Calculated properties

formula, symmetry, case, theory, result
CdCu2Se4Si, I-4, -, r²SCAN+D4, computed widest gap near the Fermi level 0.887 eV; computed gap between filled and empty levels 0.887 eV
BrCl3H4Sr4, I4mm, -, PBE, volume 20.6 Å³/atom
Cd4SSe3, Pm-3m, -, MACE-MPA-0 (machine-learned potential), shear modulus (Hill average) 27.62 GPa; Young's modulus (Hill average) 71.94 GPa; energy of mixing from CdS and CdSe in the Fm-3m structure 7.370 meV/atom; Poisson's ratio (Hill average) 0.302; longitudinal speed of sound in a polycrystal 3.877 km/s; transverse speed of sound in a polycrystal 2.063 km/s
Ag2NiSn, P4/nmm, "(1 0 0) face, 6.3-Å-thick slab", PET-OMat-S (machine-learned potential), surface energy 0.85 J/m2